Simulation summary

According to r2SCAN, NiAl2 (space group P-3m1) (+1.5% biaxial strain in the (0001) plane, other dimensions held) has a mean distance to the nearest neighbour of 2.467 Å, a shortest distance from Al to its first shell of neighbours of 2.467 Å and a longest distance from Al to its first shell of neighbours of 2.467 Å.